Formula & Method & Remark & Valence offset (film less substrate) [eV] & Conduction offset (film less substrate) [eV] & measured \\
\hline
film of cubic HfO$_2$(111) on Ba$_2$ZrO$_4$(001) & r²SCAN+rVV10 with HSE06 band edges & - & -0.617 & 0.205 & - \\
film of In$_6$S$_7$(001) on LiC(112) & r²SCAN+rVV10 with HSE06 band edges & - & 2.66 & -1.28 & - \\
film of BaS(100) on Ba$_2$PCl(10$\bar{1}$4) & r²SCAN+rVV10 with HSE06 band edges & - & -1.37 & -0.124 & - \\
film of triclinic HfZrO$_4$(110) [baddeleyite (110)] on Sc$_2$Si$_2$O$_7$(110) & r²SCAN+rVV10 with HSE06 band edges & - & 0.524 & -0.494 & - \\
film of cubic GaN(110) on Si(110), lattice match 2 & r²SCAN+rVV10 with HSE06 band edges & - & -1.97 & -0.0820 & the interface of GaN with Si: valence band offset 1.8 eV (in size), conduction band offset 0.5 eV (in size) \\
Pnma Mg2SiO4(010) on P63/m Ca5P3O12F(10-11) & r²SCAN+rVV10 with HSE06 band edges & - & 0.0672 & -0.696 & - \\
film of Li$_2$AgSb(110) on CuInSe$_2$(110) & r²SCAN+rVV10 with HSE06 band edges & - & 1.18 & 1.10 & - \\
film of YF$_3$(010) on Ba$_3$In$_2$O$_6$(001) & r²SCAN+rVV10 with HSE06 band edges & - & -5.69 & 2.51 & - \\
film of ScPO$_4$(110) on SrTiO$_3$(100) & r²SCAN+rVV10 with HSE06 band edges & - & -1.18 & 2.19 & - \\
film of GaP(100) on CaWO$_4$(001) & r²SCAN+rVV10 with HSE06 band edges & - & 4.33 & 0.962 & - \\
film of cubic CuI(110) on Si(100), lattice match 3 & r²SCAN+rVV10 with HSE06 band edges & - & -0.500 & 0.940 & - \\
film of ZnGa$_2$O$_4$(110) on B$_6$As(10$\bar{1}$1) & r²SCAN+rVV10 with HSE06 band edges & - & -1.89 & -0.864 & - \\
film of Rb$_2$CaH$_4$(001) on BaSnO$_3$(100) & r²SCAN+rVV10 with HSE06 band edges & - & -0.408 & 1.43 & - \\
R-3m RbSmS2(10-14) on Pm-3m BaSnO3(110) & r²SCAN+rVV10 with HSE06 band edges & 4f levels left out & 2.31 & 2.82 & - \\
Fm-3m RbBr(110) on P42/mnm Bi2MgO6(110), fit 2 & r²SCAN+rVV10 with HSE06 band edges & - & -0.157 & 4.13 & - \\
Pn-3m Cu2O(110) on R-3m KPrS2(10-14) & r²SCAN+rVV10 with HSE06 band edges & 4f levels left out & 0.823 & -0.301 & - \\
film of ZnSe(100) on Sr$_3$Ti$_2$O$_7$(001) & r²SCAN+rVV10 with HSE06 band edges & - & 1.52 & 0.412 & - \\
film of KNbO$_3$(010) on CuInSe$_2$(110) & r²SCAN+rVV10 with HSE06 band edges & - & -2.94 & -0.394 & - \\
Fm-3m NaI(100) on I-42d AgInTe2(001), fit 2 & r²SCAN+rVV10 with HSE06 band edges & - & -0.554 & 3.12 & - \\
film of Bi$_2$SiO$_5$(110) on ZnGeP$_2$(110), lattice match 3 & r²SCAN+rVV10 with HSE06 band edges & - & -2.17 & -0.299 & - \\
film of KPrO$_2$(0001) on InSb(110) & r²SCAN+rVV10 with HSE06 band edges & 4f levels left out & -1.36 & 3.57 & - \\
F-43m GaP(110) on I4/mmm Ba2ZrO4(001) & r²SCAN+rVV10 with HSE06 band edges & - & 0.937 & -1.46 & - \\
film of Dy$_2$O$_3$(110) on InP(110) & r²SCAN+rVV10 with HSE06 band edges & 4f levels left out & -1.91 & 2.20 & - \\
film of SrF$_2$(110) on SnO$_2$(100) & r²SCAN+rVV10 with HSE06 band edges & - & -1.77 & 4.45 & - \\
film of tetragonal ZrO$_2$(100) on ScNiSb(110) & r²SCAN+rVV10 with HSE06 band edges & - & -4.74 & 0.590 & - \\
Fm-3m ZrO2(110) on Fm-3m KI(110), fit 4 & r²SCAN+rVV10 with HSE06 band edges & - & -0.656 & -0.372 & - \\
film of MgS(100) on BaSnO$_3$(100) & r²SCAN+rVV10 with HSE06 band edges & - & 0.832 & 2.08 & - \\
film of Rb$_2$Se(111) on Ta$_3$N$_5$(110) & r²SCAN+rVV10 with HSE06 band edges & - & 0.0782 & 0.474 & - \\
Fddd Sc2S3(001) on I-42m Cu2HgSiTe4(001) & r²SCAN+rVV10 with HSE06 band edges & - & -1.01 & 0.227 & - \\
film of La$_2$O$_2$Se(0001) on GaAs(111)B & r²SCAN+rVV10 with HSE06 band edges & - & -1.03 & 0.927 & - \\
P-1 Bi4O7(100) on P-3m1 MgBr2(0001), fit 2 & r²SCAN+rVV10 with HSE06 band edges & - & 1.25 & -2.12 & - \\
film of NaBr(100) on InGaO$_3$(11$\bar{2}$0) & r²SCAN+rVV10 with HSE06 band edges & - & -0.159 & 1.88 & - \\